| formula | case | method | remark | ΔEB(Co 2p3/2) relative to the substrate line [eV] | Co 2p3/2 initial-state shift vs. the substrate line [eV] | final-state contribution to the Co 2p3/2 core-level shift relative to the substrate peak [eV] |
|---|---|---|---|---|---|---|
| clean Co(0001) surface | surface Co atom (bonded to 9 Co, and to N of the adsorbate; 0.2 Å above the adsorbate-free surface's top heavy atom) beside intact adsorbed N2, adsorption density 1.19 nm⁻² | r2SCAN ΔSCF on r2SCAN+rVV10 geometries | about the mean of a spin-split line | 0.03 | -0.22 | 0.25 |